DFT results

crystal & space group & system & theory & remark & result \\
\hline
rhombohedral CuGeAsSe & R3m, no. 160 & - & PET-OMat-S (machine-learned potential) & - & bulk modulus 60 GPa \\
Pt2Al3 & P-3m1 & Sc substituting for Pt, 1 in 18 & rev-vdW-DF2 & doubtful: it includes the strain energy of another functional's geometry & ΔE$_{sub}$ 3.51 eV \\
orthorhombic Ti$_3$AlO & Cmcm, no. 63 & (110)-oriented surface, film thickness 8.7 Å & r²SCAN+D3(BJ) & - & surface formation energy 2.62 J/m2 \\
tetragonal EuCuGa$_3$ & I4mm, no. 107 & (100)-oriented surface, film thickness 8.4 Å & hybrid DFT (HSE06) & not the ground state & largest on-site spin moment 6.995 μ_B \\
trigonal Hg$_4$SSe$_3$ & P3m1, no. 156 & antimony incorporated on the sulfur sublattice (Sb$_\text{S}$), substitution level 1/4 & PET-MAD-S 1.6 (machine-learned potential) & - & ΔE$_{sub}$ 1.10 eV \\
CsAgBiCl6 & C2 & - & r²SCAN+rVV10 & doubtful: the average over energy may be far from the value at the Fermi level itself, and can even change the other way & electronic DOS in a window of about ±0.2 eV centered on the Fermi energy 0.601 states/eV per atom \\
tetragonal CoNiCuAl$_3$ & P4mm, no. 99 & - & DFT (PBEsol) & - & E$_f$ -0.51 eV/atom \\
SnSiC4N8 & P-43m & - & DFT (PBEsol) & doubtful: two programs disagree under PBEsol & E$_f$ 0.08 eV/atom \\
MgV4GaC2 & P-6m2 & neutral C vacancy, 32-atom cell & DFT (r2SCAN) & - & average displacement of first-nearest-neighbor atoms away from the defect site -0.068 Å; greatest distance moved by any host atom 0.115 Å \\
A15 V$_3$Sn & Pm$\bar{3}$n, no. 223 & molybdenum incorporated on the vanadium sublattice (Mo$_\text{V}$), 16.7% Mo substitution & optB88-vdW & - & electronic DOS in a window of about ±0.4 eV centered on the Fermi energy 1.229 states/eV per atom \\
trigonal PtCu$_2$Al$_2$ & P3m1, no. 156 & - & DFT (r2SCAN) & - & cell parameter a 4.066 Å; c 5.120 Å; density 8.522 g/cc; nearest-neighbor distance averaged over all atoms 2.468 Å; closest atom–atom distance 2.414 Å \\
Mg15Si & P-6m2 & neutral Si interstitial, 48-atom cell, Si-rich & TM & doubtful: it includes the strain energy of another functional's geometry & formation energy 0.41 eV \\
monoclinic Ga$_6$AlN$_7$ & Cm, no. 8 & neutral native nitrogen interstitial (N$_\text{i}$), vs. pure elements, 28 atoms/cell & DFT (r2SCAN) & - & formation energy 4.62 eV \\
hexagonal Be$_2$Ru & P6$_3$/mmc, no. 194 & neutral beryllium vacancy (V$_\text{Be}$) (site 1 of 2), 36 atoms per supercell & HISS & - & electronic DOS in a window of about ±0.4 eV centered on the Fermi energy 0.446 states/eV per atom \\
tetragonal ScPt$_2$In & P4/mmm, no. 123 & (110)-oriented surface, film thickness 7.3 Å & DFT (r2SCAN) & - & surface formation energy 0.95 J/m2 \\
monoclinic Ni$_4$Au$_2$Sn$_7$ & C2/m, no. 12 & (100)-oriented surface, film thickness 19.7 Å & hybrid DFT (HSE06) & - & work function 4.52 eV \\
hexagonal MgZnIn & P$\bar{6}$m2, no. 187 & - & PET-OMat-S (machine-learned potential) & - & bulk modulus 50 GPa \\
tetragonal Hf$_4$SnGe & P4/mcc, no. 124 & neutral hafnium vacancy (V$_\text{Hf}$), 24 atoms per supercell & r²SCAN+SOC & - & electronic DOS in a window of about ±0.4 eV centered on the Fermi energy 0.645 states/eV per atom \\
monoclinic HfZrGa$_2$ & C2, no. 5 & neutral gallium vacancy (V$_\text{Ga}$) (next to 2 Ga, 5 Hf and 2 Zr), 32 atoms per supercell & DFT (r2SCAN) & - & average displacement of first-nearest-neighbor atoms away from the defect site -0.025 Å; greatest distance moved by any host atom 0.073 Å \\
trigonal InSiTe$_3$ & P$\bar{3}$1m, no. 162 & - & rev-vdW-DF2 & doubtful: the gap is so narrow that the bands may be inverted & conduction-band effective mass 0.23 m₀ \\
tetragonal Pt$_4$Ni$_5$ & I4/mmm, no. 139 & (100)-oriented surface, film thickness 15.6 Å & DFT (PBEsol) & - & electronic DOS in a window of about ±0.2 eV centered on the Fermi energy 1.681 states/eV per atom; DOS spin polarization near E$_F$ -53.20 %; largest on-site spin moment 0.845 μ_B \\
delafossite LaCuO2 & R-3m & Be substituting for Cu, 12.5% Be & DFT (r2SCAN) & doubtful: the moment doesn't fit the electron count, so bands are partly filled on this k-mesh & net spin magnetisation per cell 0.778 μ_B; largest on-site spin moment 0.016 μ_B \\
monoclinic HgSbTeI & Cm, no. 8 & (010)-oriented surface, film thickness 4.2 Å & revTPSS & - & IP 5.17 eV \\
tetragonal Sc$_4$AgZn$_5$ & P4/mmm, no. 123 & - & hybrid DFT (HSE06) & - & electronic DOS in a window of about ±0.2 eV centered on the Fermi energy 0.432 states/eV per atom \\
Sc5Si2Sb & Fmmm & Ti substituting for Sc (9-fold site), 1 in 20 & DFT (r2SCAN) & - & ΔE$_{sub}$ -0.19 eV \\
monoclinic YBiMo$_2$N$_6$ & C2/c, no. 15 & - & WC & doubtful: it includes the strain energy of another functional's geometry & excess enthalpy over a mechanical mixture of C2/c YMoN$_3$ and C2/c BiMoN$_3$ -10.47 meV per atom \\
monoclinic Fe$_3$In$_4$ & C2/m, no. 12 & - & DFT (r2SCAN) & - & E$_f$ 0.11 eV/atom \\
La8SiGe5 & I-4 & neutral N interstitial, 28-atom cell, from the pure elements & DFT (PBEsol) & - & formation energy -1.27 eV \\
triclinic Mg$_3$CdHgSeTe$_4$ & P1, no. 1 & - & DFT (r2SCAN) & - & E$_f$ -0.84 eV/atom \\
triclinic K$_2$SnSe$_3$ & P$\bar{1}$, no. 2 & neutral native tin interstitial (Sn$_\text{i}$), 36 atoms per supercell & hybrid DFT (HSE06) & - & greatest distance moved by any host atom 1.733 Å \\
ilmenite ZnSnO$_3$ & - & cadmium incorporated on the tin sublattice (Cd$_\text{Sn}$), substitution level 1/8 & r²SCAN+rVV10 & - & net spin magnetisation per cell 2 μ_B; largest on-site spin moment 0.246 μ_B \\
hexagonal IrRh$_3$Cu$_3$ & P6$_3$/m, no. 176 & - & r²SCAN+SOC & - & electronic DOS in a window of about ±0.4 eV centered on the Fermi energy 0.976 states/eV per atom \\